Crystal; Space group; Case; Method; Remark; Result; observed
LaRhPdGa2; I-4m2; Zn substituting for Ga, 1 in 10; PET-MAD-S 1.6 (machine-learned potential); doubtful: it relaxed to a cell whose proportions differ from the given one's by over 8%; energy of substitution 0.62 eV; -
Ta2Pd9Ga; P4/mmm; neutral Pd vacancy (site 3 of 4), 24-atom cell, from the pure elements; MACE-MPA-0 (machine-learned potential); -; E_f 2.36 eV; -
SnGe4Si; Cm; -; MACE-MPA-0 (machine-learned potential); without LO-TO splitting; top zone-centre optical mode 327 cm⁻¹; -
V5Al4; I4/mmm; -; HSE06; doubtful: it includes the strain energy of another functional's geometry; formation energy from the elements -0.25 eV per atom; -
Mo5S6Se4; Cm; -; r2SCAN+D3(BJ); doubtful; electron band mass 0.67 mₑ; -
Y2Sc4Ge3O2; I4/mmm; H_i (q = 0), 33-atom simulation cell; r2SCAN; -; DOS near E_F (about ±0.4 eV) 0.418 states/eV per atom; -
BaAu4As2; C2/m; -; OFR2; -; DOS near E_F (about ±0.2 eV) 0.275 states/eV per atom; -
(11-20)-oriented Cd4ZnSe5 surface; R3m; 4.2-Å-thick slab; HSE06; -; theoretical direct gap E_g,dir 2.848 eV; -
Nb2Cr3Co; R-3m; Fe_Co, substituted fraction x = 1/4; PBEsol; -; "DOS near E_F (about ±0.4 eV) 1.335 states/eV per atom; spin polarization ratio near the Fermi energy 0.53 %; net magnetic moment of the simulation cell (spin only) 2.88 μ_B; maximum atom-resolved spin moment 0.673 μ_B"; -
(11-20)-oriented Cr4AuGaC2 surface; P-6m2; 4.3-Å-thick slab; r2SCAN; -; theoretical energy gap 0.00 eV; -
Rh8Cu; I4/mmm; (110) surface, 16.9 Å film; r2SCAN+SOC; -; E_vac − E_F 5.12 eV; -
TaIrZn2; F-43m; Cu substituting for Zn (next to 4 Ir and 4 Zn), 1 in 16; r2SCAN; -; theoretical E_gap (HOMO-LUMO) 0.000 eV; -
La5Rh2Au; Fmmm; Ag_Rh, substituted fraction x = 1/8; HSE06; -; DOS near E_F (about ±0.4 eV) 0.875 states/eV per atom; -
Pd4Ni; -; slab model of the (001) surface, approx. thickness: 9 Å, orientation: {100} (parent cubic basis), substitution: Li for outermost Pd; LDA; -; E_vac − E_F 3.04 eV; -
Cs2NiP2S6; P21/c; P_Ni (q = 0), 44-atom simulation cell; PBEsol; -; "net magnetic moment of the simulation cell (spin only) 5 μ_B; maximum atom-resolved spin moment 1.229 μ_B"; -
cuprite Cu2O; -; Sb_Cu, substituted fraction x = 1/16; HSEsol; doubtful: the moment doesn't fit the electron count, so bands are partly filled on this k-mesh; "theoretical maximum gap around the Fermi energy 0.224 eV; theoretical E_gap (HOMO-LUMO) 0.000 eV; net magnetic moment of the simulation cell (spin only) 1.5 μ_B; maximum atom-resolved spin moment 0.518 μ_B"; undoped Cu2O (cuprite, Pn-3m): band gap 2.17 eV